Simulation summary

[AM05] Ce2TeH4 (R-3m, No. 166): total magnetic moment per atom = 0.3 Bohr magnetons per atom
[AM05] Ni2Ta (P6/mmm, No. 191), in the MoNi2 lattice: total magnetic moment per atom = 0.0 Bohr magnetons per atom